Calculated properties

| Formula | Symmetry | Theory | Formation energy [eV/atom] |
|---|---|---|---|
| LuZnIn2 | P4/mmm | DFT (PBEsol) | -0.35 |